Task: estimate the HSE06+D3 result for a sheet of PtSe2 (R-3m) (2 layers).
Answer: calculated Eg^dir 1.802 eV

Q: What does r²SCAN give for the (010) surface of W7Ag (Cmmm) (4.4 Å film)?
A: The surface energy is 2.9 J/m^2.